Compound  Space group  System  Theory  Remark  Result
Rb₃Cr₃SeS₅  #8  -  DFT-PBEsol  doubtful  conduction-band effective mass 0.84 m_0
Na₂SrPbCl₆  #146  [112̄0], [11̄00] shear strain component = +2.25%  DFT-r2SCAN  -  E_strained − E_unstrained 0.343 meV per atom; τ 0.172 GPa
Hf₂SiP₃  #115  -  MACE-MPA-0 (machine-learned potential)  -  C44 72.66 GPa; Poisson's ratio νH in the Hill approximation 0.258; longitudinal wave speed cL in a polycrystal 5.687 km/s; speed of sound (shear waves, polycrystal) 3.247 km/s; ΘD (elastic) 421.7 K
CsRbGa2S4  C2  -  PET-OMAD-S (machine-learned potential)  -  ΘD (elastic) 157.9 K